Simulation summary

Q: What does PBEsol give for Sc2AsPO8 (Amm2, #38)?
A: The electron effective mass is 0.97 electron masses.

Q: What does SOGGA give for InAu3Sb2 (001) (I4/mmm, #139) (8.6 Å slab)?
A: The work function is 4.60 eV.

Task: estimate the r2SCAN result for aluminum-site mercury (HgAl) in Rh2O3(II)-type aluminum oxide (1/16 substitution) (remark: doubtful: the cell isn't fully relaxed).
Answer: net spin moment of the cell 1 μB and largest spin moment on one atom 0.230 μB

Task: estimate the r²SCAN+SOC result for the (100) surface of Sr2Pd2Bi3 (C2/m) (15.9 Å film).
Answer: work function 3.03 eV

Q: What does rVV10 give for Pd3Te4 (C2/m, #12)?
A: The density of states within about 0.4 eV of the Fermi level is 0.486 states/eV per atom.

Q: What does PBEsol give for Bi substituting for Mg (next to 2 S and 2 Te) in Mg3Zn3S2Te4 (P1) (1 in 9)?
A: The substitution energy is 3.04 eV.

Q: What does PBEsol give for Sn2Ga2Y3 (C2/m, #12)?
A: The transverse speed of sound in a polycrystal is 2.480 km/s and the elastic Debye temperature is 285.2 K.

Task: estimate the r²SCAN+rVV10+SOC result for GaInLa2 (110) (P4/mmm, #123) (8.0 Å slab).
Answer: density of states within about 0.2 eV of the Fermi level 1.021 states/eV per atom